Simulation summary

Q: What does DFT-PBEsol give for cubic antiperovskite Sr3SiO (Pm-3m)?
A: The longitudinal wave speed cL in a polycrystal is 5.126 km/s, the vt (polycrystal) is 3.173 km/s and the Debye temperature (elastic) is 356.6 K.

Q: What does SevenNet-0+D3(BJ) (machine-learned potential) give for Ca2AlTaO6 (Fm-3m)?
A: The longitudinal wave speed cL in a polycrystal is 7.532 km/s, the vt (polycrystal) is 4.233 km/s and the Debye temperature (elastic) is 623.6 K.

Task: estimate the DFT (r2SCAN) result for Hf2ZrCrN4 (hafnium zirconium chromium nitride) (Pmmm, orthorhombic).
Answer: longitudinal wave speed cL in a polycrystal 6.790 km/s, vt (polycrystal) 3.970 km/s and Debye temperature (elastic) 585.8 K

Task: estimate the PET-OMat-S (machine-learned potential) result for Hf3Pb (Pm-3n).
Answer: longitudinal wave speed cL in a polycrystal 2.985 km/s, vt (polycrystal) 1.188 km/s and Debye temperature (elastic) 141.9 K

Task: estimate the PET-OMat-S (machine-learned potential) result for intermetallic YAgCuGa (F-43m, cubic).
Answer: longitudinal wave speed cL in a polycrystal 3.597 km/s, vt (polycrystal) 1.196 km/s and Debye temperature (elastic) 153.6 K

Task: estimate the MACE-MPA-0 (machine-learned potential) result for C15 PuNi2 (remark: doubtful: the cell is unstable against strain in DFT).
Answer: longitudinal wave speed cL in a polycrystal 4.003 km/s, vt (polycrystal) 1.993 km/s and Debye temperature (elastic) 269.3 K

Task: estimate the PET-MAD-S 1.6 (machine-learned potential) result for BaPtSn (P213).
Answer: longitudinal wave speed cL in a polycrystal 3.154 km/s, vt (polycrystal) 1.434 km/s and Debye temperature (elastic) 154.0 K

Q: What does hybrid DFT (HSE06) give for V3GaC (Pm-3m) (remark: doubtful)?
A: The longitudinal wave speed cL in a polycrystal is 7.662 km/s, the vt (polycrystal) is 4.697 km/s and the Debye temperature (elastic) is 653.4 K.

Q: What does PET-OMat-S (machine-learned potential) give for LiNbPtZn (F-43m)?
A: The longitudinal wave speed cL in a polycrystal is 4.771 km/s, the vt (polycrystal) is 2.526 km/s and the Debye temperature (elastic) is 341.8 K.

Q: What does PET-MAD-S 1.6 (machine-learned potential) give for NaTlGeF6 (F-43m, cubic)?
A: The longitudinal wave speed cL in a polycrystal is 3.421 km/s, the vt (polycrystal) is 1.836 km/s and the Debye temperature (elastic) is 243.7 K.

Task: estimate the PET-OMat-S (machine-learned potential) result for Ta12SnRh3 (Fm-3).
Answer: longitudinal wave speed cL in a polycrystal 4.583 km/s, vt (polycrystal) 2.419 km/s and Debye temperature (elastic) 309.7 K

Q: What does MACE-MPA-0 (machine-learned potential) give for intermetallic TiCo4Pt (F-43m, cubic)?
A: The longitudinal wave speed cL in a polycrystal is 5.415 km/s, the vt (polycrystal) is 2.757 km/s and the Debye temperature (elastic) is 397.4 K.

Task: estimate the PET-OMat-S (machine-learned potential) result for RuPdAs (ruthenium palladium arsenide) (F-43m, cubic).
Answer: longitudinal wave speed cL in a polycrystal 5.288 km/s, vt (polycrystal) 2.745 km/s and Debye temperature (elastic) 361.7 K

Task: estimate the DFT-PBEsol result for Fe5Ni7 (Cmmm).
Answer: longitudinal wave speed cL in a polycrystal 6.089 km/s, vt (polycrystal) 3.161 km/s and Debye temperature (elastic) 477.8 K

Task: estimate the PET-OMat-S (machine-learned potential) result for intermetallic MgFeIr2 (Fm-3m, cubic).
Answer: longitudinal wave speed cL in a polycrystal 4.942 km/s, vt (polycrystal) 2.657 km/s and Debye temperature (elastic) 364.6 K

Q: What does DFT-PBEsol give for MnCo4Al2Ga (Pmmm)?
A: The longitudinal wave speed cL in a polycrystal is 6.636 km/s, the vt (polycrystal) is 3.675 km/s and the Debye temperature (elastic) is 543.7 K.